r2SCAN+U gives NaBi2FeO6 (R3) an enthalpy of formation of -1.4 eV per atom. HSE06 hybrid DFT gives MgCdBr4 (C2/m) an enthalpy of formation of -1.3 eV per atom. r2SCAN+rVV10 predicts that Ni4Al (I4/m) has an enthalpy of formation of -0.3 eV per atom. r2SCAN meta-GGA gives Pb16Zr12Ti3OsO48 (P1) an enthalpy of formation of -2.6 eV per atom.